Simulation summary

vanadium disilicide (P6_222, hexagonal), nickel atom occupying a silicon lattice site (Ni_{Si}) / LAK + defect scattering theory (remark: not checked against measurements; only the initial slope, as a whole at.% may add far less) / direction-averaged residual resistivity per atomic percent in the dilute limit 59.6 μΩ cm per at.%
otherwise pristine GaAs(001)-(2×4)β2, reaction AsH3(g) + CH3* → AsH2* + CH4(g) (exchange with a surface group; the molecule's H atom bonds to the surface group's C atom, and the rest of the molecule stays on the surface) at a surface Ga atom at the trench's edge, with an H-terminated As neighbour, 2.55 nm² supercell / r2SCAN+rVV10 (remark: not checked against measurements) / reactant adsorption energy (negative if bound) -0.66 eV / reaction energy from separated reactants to separated products -0.27 eV / E(adsorbed products) − E(separated reactants), before desorption -0.52 eV / product desorption energy 0.25 eV
MgIn3 (Pm-3m), r2SCAN structure / r²SCAN / ⟨vF⟩ 15.1 ×10⁵ m/s
gas-phase reaction SiH3(NSi2H6) + NH3 → SiH2(NH2)(NSi2H6) + H2, NSi2H6: disilylamido / transition-state theory on CCSD(T)//PBE0-D3(BJ) (remark: not checked against measurements; the barrier from the reactants' complex may be much higher) / log10(k_obs/s⁻¹) under pseudo-first-order conditions, 100 Pa co-reactant, 200 °C -14.7 / log10(k_obs/s⁻¹) under pseudo-first-order conditions, 100 Pa co-reactant, 300 °C -11.7 / log10(k_obs/s⁻¹) under pseudo-first-order conditions, 100 Pa co-reactant, 400 °C -9.6
the reaction AlH(Cp)* → AlH* + (Cp)* on Al-terminated RuAl(100) / rev-vdW-DF2 (remark: DFT didn't follow the whole path) / d(Al–C) at the transition state for the bond being cleaved 2.52 Å / magnitude of the imaginary vibrational wavenumber at the saddle point, slab kept rigid 68 cm^-1 / net charge on the adsorbate at the saddle point (Bader partitioning) -0.97 e / zero-point energy correction to the forward activation energy -0.06 eV
vacancy-compensated Er-doped HfO2 in the antipolar Pbca structure, 6.25% Er on cation sites, 1.56% V_O on O sites, zero stress, one Hf30Er2O63 special quasirandom structure (SQS) / HSE06 on r2SCAN+rVV10 geometries (remark: not checked against measurements; 4f levels left out) / theoretical band gap (counting any defect levels) 5.5 eV
gas-phase electron–SiBr3I collision process yielding the SiBr3⁺ fragment ion, a neutral I atom and 2 free electrons / r2SCAN-D4//ωB97X-D3(BJ) (remark: not checked against measurements) / reaction threshold energy from thermochemistry at 0 K 10.53 eV
β-Si3N4(0001) with 6.0 OH and 6.0 NH per nm², reaction O-H* + SiMe3(NMe2) → O-SiMe3* + HNMe2 (first ligand exchange), 1.50 nm² cell / ωB97M-V//r2SCAN+rVV10 (remark: not checked against measurements) / reactant adsorption energy (negative if bound) -0.88 eV / reaction energy from separated reactants to separated products -0.99 eV / reaction energy ΔE, separated reactants → separated products, at the most favorable site found -1.07 eV / E(adsorbed products) − E(separated reactants), before desorption -1.78 eV / product desorption energy 0.79 eV
alpha-quartz SiO2 (P3221), Al on Si's site next to C on Si's site, charge +1, spin 1, about C1 symmetry, nucleus: O with 1 Si at 1.68 Å and 1 Al at 1.81 Å, 4.07 Å from the atom with the most spin / DD-PBE0 on HSE06 geometries / ¹⁷O isotropic hyperfine coupling constant -31.1 MHz / ¹⁷O anisotropic hfi parameter (A∥ − a)/2 -65.4 MHz / ¹⁷O nuclear quadrupole coupling e²Qq/h -14.5 MHz / net spin within the atom's Voronoi cell 0.865 electrons
reaction of the HF2⁻ anion with SiH2(GeH3)–GeH3 (model compound for SiGe) that cleaves the Si–Ge linkage in water, plus 3 explicit H2O, etchant conc. 1 M, proceeding associatively / B3LYP-D4/C-PCM (remark: this method missed its lab check; rough, as its top isn't a saddle; ωB97M-V's barriers for Ge and SiGe are far above those from measured etch rates) / free energy rise between the two structures that determine the ωB97M-V barrier (25 °C) 100.7 kJ/mol
o-hafnia (Pca2_1, orthorhombic), nitrogen–strontium complex (NO–SrHf), charge 0, at a 3-fold site of O, C1 symmetry, atom: the defect's N, with 1 O, 3 Hf and 1 Sr as neighbours / r²SCAN / highest local vibrational mode (LVM) frequency with only this atom allowed to move 771 cm^-1 / Einstein-oscillator wavenumber ν̃_E for one atom vibrating along its second-stiffest axis in an otherwise rigid lattice 617 cm^-1 / lowest principal Einstein frequency of the atom with the rest of the lattice held fixed 349 cm^-1
the gas-phase reaction SiH2(CH3)2 → Si(CH3)2 + H2 / transition-state theory on ωB97M(2)//PBE0-D3(BJ) with Lindemann falloff (remark: the same calculation in ωB97M-V missed its lab check on main-group rates) / log10 of the rate constant in s⁻¹ at 300 °C in 100 Pa of N2 -12.3
amorphous In-Ga-Zn oxide (In:Ga:Zn = 2:1:3), O atom (neighbours Ga at 1.79 Å (which has 4 O), In at 2.15 Å (6 O), In at 2.16 Å (6 O); 3.67 Å from the defect) at an O vacancy (charge 0; the missing O was bonded to 1 In and 2 Zn; nearest metals In at 1.2 Å, Zn at 2.3 Å, Zn at 2.4 Å, In at 3.0 Å and Zn at 3.1 Å) / r2SCAN ΔSCF (remark: not checked against measurements; a learned potential made the glass; includes a lasting rearrangement of the glass) / oxygen 1s core-level binding energy minus its mean value in the film without defects 0.01 eV
otherwise H-covered 4H-SiC(0001), reaction N2(g) → N2* (addition to dangling bonds; one N atom bonds to each site) at two neighbouring top atoms (bare Si and bare Si), 0.98 nm² surface cell / r2SCAN+rVV10 (remark: this method missed its lab check on barriers; a spin crossing wasn't calculated; its electronic state is in doubt) / activation barrier from the adsorbed state 0.13 eV / ETS relative to separated reactants 0.01 eV / reverse barrier 0.64 eV / overall energy barrier (largest rise from any state to a later one) 0.13 eV
a-InGaO (In:Ga = 1:1), O atom (bonded to 3 In and 1 Ga; to 2 In and 1 Ga without the defect; 3.63 Å from the defect) at interstitial H (charge -1; as a hydroxyl; nearest metals Ga at 2.5 Å, Ga at 2.5 Å, Ga at 2.5 Å, In at 2.5 Å and Ga at 3.1 Å) / HSE06 on r2SCAN geometries (remark: such values missed their lab check; a learned potential made the glass; metals trap two of the electrons, and in HSE06 such forms are almost never as stable as charge +1; includes a lasting rearrangement of the glass) / ¹⁷O quadrupolar coupling constant C_Q 4.77 MHz
Si-Si bond cleavage in Si(SiH3)3-SiH3 (a cluster model of silicon) by F⁻ in aqueous solution, extra explicit H2O: 3, etchant: 1 mol/L, pathway: direct, no adduct / LC-ωPBE-D3(BJ)/SMD//B3LYP-D4 (remark: this method missed its lab check) / Δ‡G at 25 °C (greatest increase from the reactants or any preceding local minimum) 153.9 kJ/mol / log10 of the Eyring rate constant per bond (s⁻¹) at 25 °C and 1 M etchant -14.2